DFT results

compound & space group & functional & remark & RuPtO$_4$–IrPtO$_4$ mixing energy (Cmmm endmembers as reference) [meV per atom] \\
\hline
IrRuPt2O8 & Immm & HSEsol & doubtful: the cell and its end members may not have kept one structure & -70.56 \\